DFT results

dielectric-dependent r2SCAN hybrid on r2SCAN geometries run on cubic silicon carbide (SiC) (#216), Si-site Ge impurity at the Lomer edge dislocation with C core, Burgers vector 1/2⟨110⟩, line along ⟨110⟩, glide plane (001), core structure: 5/7 ring, one defect per 12.3 Å of line (remark: the same calculation in r2SCAN missed its lab check in Si; the crystal between the cell's cores is strongly sheared) finished: dislocation binding energy of the defect with charge 0, positive if attractive = 0.60 eV